Calculated properties

SnSi2O6 in C2
functional: PBEsol
ε(0): 5.8

Sc2GeSiO7 in Cm
functional: PBEsol
ε(0): 11.6

BeBrCl in Ima2
functional: PBE+D3(BJ)
ε(0): 3.8

InAlN2 in P3m1
functional: r2SCAN+D3(BJ)
ε(0): 10.0

Mg4SnSiO8 in F-43m
functional: PBEsol
ε(0): 9.8

Ga3BP4 in P-43m
functional: PBE
ε(0): 12.8

AgCuAl2O4 in P-6m2
functional: PBE
ε(0): 10.2

Cd2TeS in Cm
functional: PBEsol
remark: doubtful
ε(0): 11.2

Ca2Mg4As3N in Cm
functional: PBE
remark: doubtful
ε(0): 18.1

SnSi3C4 in P-43m
functional: PBEsol
ε(0): 11.6

BaPbTi2O6 in I4mm
functional: PBEsol
ε(0): 185.9

YSc2InN4 in I4/mmm
functional: PBEsol
remark: doubtful
ε(0): 118.9

hexagonal CdTe
functional: PBEsol
remark: doubtful
ε(0): 11.7
experimental value: CdTe (zincblende, F-43m): static permittivity 10.36 (300 K)

HfZr3O8 in I-42m
functional: PBEsol
ε(0): 51.9

Si3GeC4 in P-43m
functional: PBEsol
ε(0): 10.6

HfZrTi2S8 in P2
functional: PBE
remark: doubtful
ε(0): 57.3